We ran DFT (PBEsol) on Bi₂Al₂Ca (P6₃/mmc, #194) and found that its C44 is 23.07 GPa, its isotropic Poisson ratio (VRH) is 0.264, its speed of sound (longitudinal, polycrystalline) is 3.578 km/s, its v_t (polycrystal) is 2.027 km/s and its elastic-constant Debye temperature T_D is 216.2 K.